K₄NiO₄ (P4₂/nmc, No. 137) by r2SCAN+U shifted to the HSE06 gap => calculated absorption onset energy minus bandgap 0.27 eV, direct-transition absorption onset at α = 10 × 10⁴ cm⁻¹ 2.21 eV, absorption coefficient at 589 nm from direct transitions 0.18 per μm, limiting efficiency of a 0.5-micrometre-thick solar cell based on the direct absorption spectrum 13.4 %